Calculated properties

formula & system & method & remark & quadrupole coupling C_Q of ⁷¹Ga [MHz] \\
\hline
amorphous InGaZnO4 of low density (5.24 g/cm³) & Ga atom (bonded to 4 O; 2.70 Å from the defect) at an O vacancy holding two H (charge 0; as two H on metals; the missing O was bonded to 2 Ga and 2 Zn; nearest metals Ga at 1.8 Å, Zn at 2.1 Å, Ga at 2.7 Å, Zn at 2.7 Å and Zn at 3.6 Å) & LAK on r2SCAN geometries & such values missed their lab check; a learned potential made the glass; includes a lasting rearrangement of the glass & -14.6 \\